Computed values

gas-phase protolysis Pt(acac)2 + (CH3)2NNH2 → Pt(CH3N(CH3)NH)(acac) + Hacac, Hacac: acetylacetone (enol), acac: acetylacetonate | transition-state theory with Eckart tunneling on r2SCAN-D4//ωB97X-D3(BJ) (remark: the same calculation in ωB97M-V missed its lab check on rates; part of the path wasn't followed, so the barrier may be higher) | log10 k at 100 °C (high-pressure limit, k in cm³ molecule⁻¹ s⁻¹) -26.2 | log10 k at 200 °C (high-pressure limit, k in cm³ molecule⁻¹ s⁻¹) -23.9 | log10 k at 300 °C (high-pressure limit, k in cm³ molecule⁻¹ s⁻¹) -22.4 | log10 k at 400 °C (high-pressure limit, k in cm³ molecule⁻¹ s⁻¹) -21.3
gas-phase protolytic ligand exchange between SnCl4 and CH3C(O)OH forming Sn(CH3C(O)O)Cl3 and HCl | transition-state theory with Eckart tunneling on PBE0-D3(BJ)//ωB97X-D3(BJ) (remark: the same calculation in ωB97M-V missed its lab check on rates) | log10 k at 100 °C (high-pressure limit, k in cm³ molecule⁻¹ s⁻¹) -20.3 | log10 k at 200 °C (high-pressure limit, k in cm³ molecule⁻¹ s⁻¹) -19.1 | log10 k at 300 °C (high-pressure limit, k in cm³ molecule⁻¹ s⁻¹) -18.2 | log10 k at 400 °C (high-pressure limit, k in cm³ molecule⁻¹ s⁻¹) -17.6
Al(CH2)(CH3)Cl + CHF3 abstraction channel of the gas-phase Al(CH3)2Cl + CF3 reaction | transition-state theory with Eckart tunneling on ωB97M-V//ωB97X-D3(BJ) | log10 k at 100 °C (high-pressure limit, k in cm³ molecule⁻¹ s⁻¹) -18.5 | log10 k at 200 °C (high-pressure limit, k in cm³ molecule⁻¹ s⁻¹) -17.8 | log10 k at 300 °C (high-pressure limit, k in cm³ molecule⁻¹ s⁻¹) -17.2 | log10 k at 400 °C (high-pressure limit, k in cm³ molecule⁻¹ s⁻¹) -16.8
gas-phase conversion of InF3 to In(CH3S)F2 via protonolysis by CH3SH with release of HF | transition-state theory with Eckart tunneling on PBE0-D3(BJ)//ωB97X-D3(BJ) (remark: the same calculation in ωB97M-V missed its lab check on rates; in ωB97M-V at 300 °C it's limited by collisions, so only an upper bound; overstated, as the saddle lies below the reactants) | log10 k at 100 °C (high-pressure limit, k in cm³ molecule⁻¹ s⁻¹) -9.4 | log10 k at 200 °C (high-pressure limit, k in cm³ molecule⁻¹ s⁻¹) -9.4 | log10 k at 300 °C (high-pressure limit, k in cm³ molecule⁻¹ s⁻¹) -9.4 | log10 k at 400 °C (high-pressure limit, k in cm³ molecule⁻¹ s⁻¹) -9.3
ligand-exchange pathway from SiBr2(CH3)2 + Al(CH3)3 to SiBr(CH3)3 + Al(CH3)2Br in the gas phase | transition-state theory with Eckart tunneling on PW6B95-D3(BJ)//ωB97X-D3(BJ) (remark: not checked against measurements) | log10 k at 100 °C (high-pressure limit, k in cm³ molecule⁻¹ s⁻¹) -27.2 | log10 k at 200 °C (high-pressure limit, k in cm³ molecule⁻¹ s⁻¹) -24.8 | log10 k at 300 °C (high-pressure limit, k in cm³ molecule⁻¹ s⁻¹) -23.2 | log10 k at 400 °C (high-pressure limit, k in cm³ molecule⁻¹ s⁻¹) -22.0
gas-phase oxidative addition NbCp(CO)3 + SiH2Cl2 → NbH(SiHCl2)Cp(CO)3 | transition-state theory with Eckart tunneling on PBE0-D3(BJ)//ωB97X-D3(BJ) (remark: the same calculation in ωB97M-V missed its lab check on rates; in ωB97M-V at 300 °C it's limited by collisions, so only an upper bound; overstated, as the saddle lies below the reactants; may be far slower at low pressure) | log10 k at 100 °C (high-pressure limit, k in cm³ molecule⁻¹ s⁻¹) -9.6 | log10 k at 200 °C (high-pressure limit, k in cm³ molecule⁻¹ s⁻¹) -9.5 | log10 k at 300 °C (high-pressure limit, k in cm³ molecule⁻¹ s⁻¹) -9.5 | log10 k at 400 °C (high-pressure limit, k in cm³ molecule⁻¹ s⁻¹) -9.5
ligand-exchange pathway from Sn(CH3)4 + BH3 to SnH(CH3)3 + BH2CH3 in the gas phase | transition-state theory with Eckart tunneling on PBE0-D3(BJ)//ωB97X-D3(BJ) (remark: not checked against measurements) | log10 k at 100 °C (high-pressure limit, k in cm³ molecule⁻¹ s⁻¹) -14.0 | log10 k at 200 °C (high-pressure limit, k in cm³ molecule⁻¹ s⁻¹) -13.7 | log10 k at 300 °C (high-pressure limit, k in cm³ molecule⁻¹ s⁻¹) -13.4 | log10 k at 400 °C (high-pressure limit, k in cm³ molecule⁻¹ s⁻¹) -13.3
gas-phase oxidative addition RhCp(CO) + HF → RhHCpF(CO) | transition-state theory with Eckart tunneling on PBE0-D3(BJ)//ωB97X-D3(BJ) (remark: the same calculation in ωB97M-V missed its lab check on rates; may be far slower at low pressure) | log10 k at 100 °C (high-pressure limit, k in cm³ molecule⁻¹ s⁻¹) -14.6 | log10 k at 200 °C (high-pressure limit, k in cm³ molecule⁻¹ s⁻¹) -14.4 | log10 k at 300 °C (high-pressure limit, k in cm³ molecule⁻¹ s⁻¹) -14.1 | log10 k at 400 °C (high-pressure limit, k in cm³ molecule⁻¹ s⁻¹) -14.0
gas-phase abstraction Rh(C2H4)2(acac) + NH2 → Rh(CH3C(O)CHC(CH2)O)(C2H4)2 + NH3, acac: acetylacetonate | transition-state theory with Eckart tunneling on PW6B95-D3(BJ)//ωB97X-D3(BJ) (remark: not checked against measurements) | log10 k at 100 °C (high-pressure limit, k in cm³ molecule⁻¹ s⁻¹) -15.2 | log10 k at 200 °C (high-pressure limit, k in cm³ molecule⁻¹ s⁻¹) -14.8 | log10 k at 300 °C (high-pressure limit, k in cm³ molecule⁻¹ s⁻¹) -14.5 | log10 k at 400 °C (high-pressure limit, k in cm³ molecule⁻¹ s⁻¹) -14.3
the gas-phase abstraction Rh(Me-amd)(CO)2 + CH3 → Rh(CH3NC(CH2)NCH3)(CO)2 + CH4, Me-amd: N,N'-dimethylacetamidinate | transition-state theory with Eckart tunneling on PBE0-D3(BJ)//ωB97X-D3(BJ) (remark: not checked against measurements) | log10 k at 100 °C (high-pressure limit, k in cm³ molecule⁻¹ s⁻¹) -16.8 | log10 k at 200 °C (high-pressure limit, k in cm³ molecule⁻¹ s⁻¹) -16.3 | log10 k at 300 °C (high-pressure limit, k in cm³ molecule⁻¹ s⁻¹) -15.8 | log10 k at 400 °C (high-pressure limit, k in cm³ molecule⁻¹ s⁻¹) -15.5
the gas-phase oxidative addition TaHCp2 + CH3OH → TaH2(CH3O)Cp2 | transition-state theory with Eckart tunneling on ωB97M-V//ωB97X-D3(BJ) (remark: this method missed its lab check on rates; needs a change of spin, so may be far slower; may be far slower at low pressure; a path in another spin may be far faster; strong spin-orbit coupling is left out) | log10 of the high-pressure-limit rate constant (cm³ molecule⁻¹ s⁻¹) for the singlet pathway at 100 °C -16.3 | log10 of the high-pressure-limit rate constant (cm³ molecule⁻¹ s⁻¹) for the singlet pathway at 200 °C -16.1 | log10 of the high-pressure-limit rate constant (cm³ molecule⁻¹ s⁻¹) for the singlet pathway at 300 °C -15.9 | log10 of the high-pressure-limit rate constant (cm³ molecule⁻¹ s⁻¹) for the singlet pathway at 400 °C -15.7
gas-phase conversion of Ti(CH3)Cl3 to Ti(NH2NH)(CH3)Cl2 via protonolysis by N2H4 with release of HCl | transition-state theory with Eckart tunneling on CCSD(T)//ωB97X-D3(BJ) (remark: the same calculation in ωB97M-V missed its lab check on rates; its basis overbinds saddles with such heavy atoms, so the barrier is probably too low) | log10 k at 100 °C (high-pressure limit, k in cm³ molecule⁻¹ s⁻¹) -16.0 | log10 k at 200 °C (high-pressure limit, k in cm³ molecule⁻¹ s⁻¹) -15.7 | log10 k at 300 °C (high-pressure limit, k in cm³ molecule⁻¹ s⁻¹) -15.4 | log10 k at 400 °C (high-pressure limit, k in cm³ molecule⁻¹ s⁻¹) -15.2
the gas-phase protolysis RuCp2 + PH3 → Ru(PH2)Cp + CpH | transition-state theory with Eckart tunneling on ωB97M-V//ωB97X-D3(BJ) (remark: this method missed its lab check on rates; another path may be far faster) | log10 k at 100 °C (high-pressure limit, k in cm³ molecule⁻¹ s⁻¹) -42.6 | log10 k at 200 °C (high-pressure limit, k in cm³ molecule⁻¹ s⁻¹) -36.1 | log10 k at 300 °C (high-pressure limit, k in cm³ molecule⁻¹ s⁻¹) -32.0 | log10 k at 400 °C (high-pressure limit, k in cm³ molecule⁻¹ s⁻¹) -29.0
gas-phase conversion of SiH(CH3)3 to CH3Si(CH3)2PH2 via protonolysis by PH3 with release of H2 | transition-state theory with Eckart tunneling on CCSD(T)//ωB97X-D3(BJ) (remark: the same calculation in ωB97M-V missed its lab check on rates) | log10 k at 100 °C (high-pressure limit, k in cm³ molecule⁻¹ s⁻¹) -48.9 | log10 k at 200 °C (high-pressure limit, k in cm³ molecule⁻¹ s⁻¹) -41.6 | log10 k at 300 °C (high-pressure limit, k in cm³ molecule⁻¹ s⁻¹) -36.7 | log10 k at 400 °C (high-pressure limit, k in cm³ molecule⁻¹ s⁻¹) -33.1
gas-phase conversion of Hf(OH)3F to Hf(OH)4 via protonolysis by H2O with release of HF | transition-state theory with Eckart tunneling on ωB97M-V//ωB97X-D3(BJ) (remark: this method missed its lab check on rates) | log10 k at 100 °C (high-pressure limit, k in cm³ molecule⁻¹ s⁻¹) -16.7 | log10 k at 200 °C (high-pressure limit, k in cm³ molecule⁻¹ s⁻¹) -15.3 | log10 k at 300 °C (high-pressure limit, k in cm³ molecule⁻¹ s⁻¹) -14.6 | log10 k at 400 °C (high-pressure limit, k in cm³ molecule⁻¹ s⁻¹) -14.3
gas-phase GeH4 activation by Rh(CH2CHCH2)(CO)2 through oxidative addition to yield RhH(CH2CHCH2)(GeH3)(CO)2 | transition-state theory with Eckart tunneling on r2SCAN-D4//ωB97X-D3(BJ) (remark: the same calculation in ωB97M-V missed its lab check on rates; part of the path wasn't followed, so the barrier may be higher; may be far slower at low pressure) | log10 k at 100 °C (high-pressure limit, k in cm³ molecule⁻¹ s⁻¹) -14.5 | log10 k at 200 °C (high-pressure limit, k in cm³ molecule⁻¹ s⁻¹) -14.3 | log10 k at 300 °C (high-pressure limit, k in cm³ molecule⁻¹ s⁻¹) -14.2 | log10 k at 400 °C (high-pressure limit, k in cm³ molecule⁻¹ s⁻¹) -14.1
gas-phase conversion of Si(CH3)4 to SiBr(CH3)3 via protonolysis by HBr with release of CH4 | transition-state theory with Eckart tunneling on ωB97M-V//ωB97X-D3(BJ) (remark: this method missed its lab check on rates) | log10 k at 100 °C (high-pressure limit, k in cm³ molecule⁻¹ s⁻¹) -32.1 | log10 k at 200 °C (high-pressure limit, k in cm³ molecule⁻¹ s⁻¹) -28.0 | log10 k at 300 °C (high-pressure limit, k in cm³ molecule⁻¹ s⁻¹) -25.3 | log10 k at 400 °C (high-pressure limit, k in cm³ molecule⁻¹ s⁻¹) -23.4
homogeneous gas reaction CrO2Cl2 + SiF2 → CrO2(SiClF2)Cl (bond insertion) | transition-state theory with Eckart tunneling on PBE0-D3(BJ)//ωB97X-D3(BJ) (remark: the same calculation in ωB97M-V missed its lab check on rates; may be far slower at low pressure) | log10 k at 100 °C (high-pressure limit, k in cm³ molecule⁻¹ s⁻¹) -15.1 | log10 k at 200 °C (high-pressure limit, k in cm³ molecule⁻¹ s⁻¹) -14.9 | log10 k at 300 °C (high-pressure limit, k in cm³ molecule⁻¹ s⁻¹) -14.7 | log10 k at 400 °C (high-pressure limit, k in cm³ molecule⁻¹ s⁻¹) -14.6
gas-phase conversion of Ta(CH3)3ClI to Ta(CH3)3I2 via protonolysis by HI with release of HCl | transition-state theory with Eckart tunneling on PBE0-D3(BJ)//ωB97X-D3(BJ) (remark: the same calculation in ωB97M-V missed its lab check on rates) | log10 k at 100 °C (high-pressure limit, k in cm³ molecule⁻¹ s⁻¹) -21.4 | log10 k at 200 °C (high-pressure limit, k in cm³ molecule⁻¹ s⁻¹) -19.8 | log10 k at 300 °C (high-pressure limit, k in cm³ molecule⁻¹ s⁻¹) -18.7 | log10 k at 400 °C (high-pressure limit, k in cm³ molecule⁻¹ s⁻¹) -17.9
gas-phase abstraction Rh(acac)3 + CH3 → Rh(CH3C(O)CHC(CH2)O)(acac)2 + CH4, acac: acetylacetonate | transition-state theory with Eckart tunneling on r2SCAN-D4//ωB97X-D3(BJ) (remark: not checked against measurements) | log10 k at 100 °C (high-pressure limit, k in cm³ molecule⁻¹ s⁻¹) -15.5 | log10 k at 200 °C (high-pressure limit, k in cm³ molecule⁻¹ s⁻¹) -15.1 | log10 k at 300 °C (high-pressure limit, k in cm³ molecule⁻¹ s⁻¹) -14.7 | log10 k at 400 °C (high-pressure limit, k in cm³ molecule⁻¹ s⁻¹) -14.4
gas-phase oxygen transfer Ir(Me-amd)(CO) + N2O → IrO(Me-amd)(CO) + N2, Me-amd: N,N'-dimethylacetamidinate | transition-state theory with Eckart tunneling on ωB97M-V//ωB97X-D3(BJ) (remark: this method missed its lab check on rates; needs a change of spin, so may be far slower; strong spin-orbit coupling is left out; a far lower saddle may exist) | log10 of the high-pressure-limit rate constant (cm³ molecule⁻¹ s⁻¹) for the singlet pathway at 100 °C -15.0 | log10 of the high-pressure-limit rate constant (cm³ molecule⁻¹ s⁻¹) for the singlet pathway at 200 °C -14.9 | log10 of the high-pressure-limit rate constant (cm³ molecule⁻¹ s⁻¹) for the singlet pathway at 300 °C -14.8 | log10 of the high-pressure-limit rate constant (cm³ molecule⁻¹ s⁻¹) for the singlet pathway at 400 °C -14.7
gas-phase protonolysis Ir(Me-amd)(CO)2 + HCOOH → Ir(HCOO)(CO)2 + HMe-amd, HMe-amd: N,N'-dimethylacetamidine, Me-amd: N,N'-dimethylacetamidinate | transition-state theory with Eckart tunneling on r2SCAN-D4//ωB97X-D3(BJ) (remark: the same calculation in ωB97M-V missed its lab check on rates) | log10 k at 100 °C (high-pressure limit, k in cm³ molecule⁻¹ s⁻¹) -18.1 | log10 k at 200 °C (high-pressure limit, k in cm³ molecule⁻¹ s⁻¹) -17.6 | log10 k at 300 °C (high-pressure limit, k in cm³ molecule⁻¹ s⁻¹) -17.2 | log10 k at 400 °C (high-pressure limit, k in cm³ molecule⁻¹ s⁻¹) -16.9
the gas-phase ligand exchange HfF4 + SiH2I2 → HfF3I + SiH2FI | transition-state theory with Eckart tunneling on PW6B95-D3(BJ)//ωB97X-D3(BJ) (remark: not checked against measurements) | log10 k at 100 °C (high-pressure limit, k in cm³ molecule⁻¹ s⁻¹) -18.7 | log10 k at 200 °C (high-pressure limit, k in cm³ molecule⁻¹ s⁻¹) -17.8 | log10 k at 300 °C (high-pressure limit, k in cm³ molecule⁻¹ s⁻¹) -17.3 | log10 k at 400 °C (high-pressure limit, k in cm³ molecule⁻¹ s⁻¹) -16.8
gas-phase conversion of SiCl3I to SiCl2I2 via protonolysis by HI with release of HCl | transition-state theory with Eckart tunneling on PW6B95-D3(BJ)//ωB97X-D3(BJ) (remark: the same calculation in ωB97M-V missed its lab check on rates) | log10 k at 100 °C (high-pressure limit, k in cm³ molecule⁻¹ s⁻¹) -36.7 | log10 k at 200 °C (high-pressure limit, k in cm³ molecule⁻¹ s⁻¹) -31.7 | log10 k at 300 °C (high-pressure limit, k in cm³ molecule⁻¹ s⁻¹) -28.4 | log10 k at 400 °C (high-pressure limit, k in cm³ molecule⁻¹ s⁻¹) -26.1